First-principles data

Compound	Symmetry	Theory	Calculated E_gap [eV]
NbW5Mo6	Immm	hybrid DFT (HSE06)	0.00